Calculations on CaCo2BP (I4mm) with HSE06 hybrid DFT yield a calculated electronic band gap of 0.00 eV.
Calculations on Cs2CeS3 (Cmcm) with r²SCAN+rVV10 yield a bulk elastic modulus of 22 GPa.
With r2SCAN meta-GGA, we obtain for LiCe2ScS5 (Cmc21) an average volume per atom of 21.0 Å3/atom.
With r2SCAN meta-GGA, we obtain for LaPd3S4 (Pm-3n) a La 5d orbital occupancy per atom of 1.8, a La 4f orbital occupancy per atom of 0.3, a centre of gravity of the occupied La 4f states with respect to the Fermi energy of -2.37 eV, a Pd 4d orbital occupancy per atom of 9.0, a centre of gravity of the occupied Pd 4d states with respect to the Fermi energy of -3.09 eV and a S 3p orbital occupancy per atom of 4.5.
Calculations on Sc3MgIn4 (I4/mmm) with r2SCAN meta-GGA yield an electric field gradient Vzz at Mg of 0.76 ×10²¹ V/m², an electric field gradient asymmetry η at the magnesium nucleus of 0.00, a magnitude of CQ(Mg) of 3.67 MHz, a Mg NQR frequency ν_NQR (highest line) of 1.10 MHz, an electric field gradient Vzz at In of -12.5 ×10²¹ V/m² and an electric field gradient asymmetry η at the indium nucleus of 0.65.
With r2SCAN meta-GGA, we obtain for BaCu2GeS4 (I-42m) a calculated slope of the minimum direct gap vs. ln(V/V0) of 3.35 eV and a B of 58.7 GPa.
With r2SCAN meta-GGA, we obtain for Ca2MnCu3As4 (P-4m2) a first-neighbor distance r(Cu–As) of 2.38 Å, a first-neighbor distance r(Mn–As) of 2.54 Å and a first-neighbor distance r(Ca–Cu) of 3.20 Å.
Calculations on La4Ni3Sb8 (P-4m2) with r²SCAN+rVV10 yield an average volume per atom of 25.7 Å3/atom.
Calculations on KBiGeS3 (P21/m) with r²SCAN+rVV10 yield an energy above the convex hull of 71 meV atom⁻¹, a crystal binding energy relative to isolated atoms of 3.48 eV per atom, a density ρ of 4.23 g/cc and a SOC-corrected formation energy of -0.629 eV per atom.
With r²SCAN+U, we obtain for SrGdCrO4 (I4mm) a calculated electronic band gap of 2.68 eV.
Calculations on C20H36Sn2 (P-1) with r²SCAN+rVV10 yield a shear modulus μ of 5.9 GPa, a Young's modulus of 14.9 GPa, a negative ratio of transverse to axial strain of 0.27, a density ρ of 1.70 g/cc, a B of 10.5 GPa and an A^U of 1.5.
Calculations on CrMoN2 (P63/mmc) with HSE06 hybrid DFT yield a calculated electronic band gap of 0.00 eV.